DFT results

With harmonic transition-state theory on optB88-vdW//rev-vdW-DF2, we obtain for the reaction of surface-bound Mo(NH)F₆ with one hydrogen adatom that leaves Mo(NH)F₅ and HF adsorbed on the Mo/N-terminated (001) face of beta-phase Mo₂N (remark: the same calculation in rev-vdW-DF2 missed its lab check on barriers; only an estimate, as no saddle converged) a base-10 logarithm of the per-site forward rate constant in s⁻¹ at 200 °C and unit coverages of 0.9, a base-10 logarithm of the per-site forward rate constant in s⁻¹ at 300 °C and unit coverages of 3.2, a base-10 logarithm of the per-site forward rate constant in s⁻¹ at 400 °C and unit coverages of 4.8 and a log10 of the site-normalized backward rate constant in s⁻¹ at unit coverages, 300 °C of 3.8.